Calculated properties

[rev-vdW-DF2] HCO* on Mo(111): smallest bond length between C of the adsorbate and Mo of the surface = 2.10 Å, smallest bond length between H of the adsorbate and Mo of the surface = 1.98 Å, smallest bond length between O of the adsorbate and Mo of the surface = 2.07 Å, d_C–H of the adsorbed species = 1.19 Å, d_C–O of the adsorbed species = 1.31 Å